Calculated properties

HSE06-D3//r2SCAN+rVV10 predicts that SiF4 adsorbed on bare amorphous InGaZnO4 (coverage 0.86 per nm², intact) (remark: not checked against measurements; one small patch, and a learned potential made the glass) has an E_slab+ads − E_slab − E_ads,free of -1.80 eV.
ωB97M-V//r2SCAN+rVV10 predicts that the reaction O-H* + SiH2I2 → O-SiHI2* + H2 on methylated amorphous SiO2 with 2.8 × 10¹⁴ Si-CH3/cm² and 1.4 × 10¹⁴ OH/cm² (SiOCH model) (A = 1.45 nm² per cell) (remark: r2SCAN+rVV10 missed its lab check on barriers; one patch of a glass that a learned potential made; the slab may have a lower form) has an activation energy from the adsorbed state of 1.69 eV and a TS energy relative to separated reactants of 1.03 eV.